First-principles data

| formula | system | theory | remark | result |
|---|---|---|---|---|
| slab model of the orthorhombic Pca21 Hf₀.₅Zr₀.₅O₂ (001) surface (free-standing, 6 cation layers) | polar axis c, Hf and Zr in alternate planes, with 1 × (F⁻ added on the positive face and H⁺ added on the negative face) per 26 Å² cell | one-shot HSE06 on r²SCAN+rVV10 orbitals and geometries | this method missed its lab check; sensitive to the arrangement of H; the k-mesh can miss a band edge | bulk-based ionization potential (IP) of the positive polar face 7.49 eV; ionization energy (IE) from the bulk VBM at the face with negative polarization charge 7.50 eV |
| freestanding HfO₂ membrane with (100) faces and 8 cation layers, derived from the monoclinic P21/c polymorph | bare | HSE06 on r²SCAN+rVV10 geometries | this method missed its lab check; the k-mesh can miss a band edge | E_vac − E_VBM(bulk) averaged over both surfaces 8.67 eV |